{"formula": "Ba3MoO6", "sg": "P21/c", "xc": "r2SCAN", "bulk elastic modulus [GPa]": 103}
{"formula": "NaBiCl4", "sg": "P2/c", "xc": "r2SCAN", "bulk elastic modulus [GPa]": 21}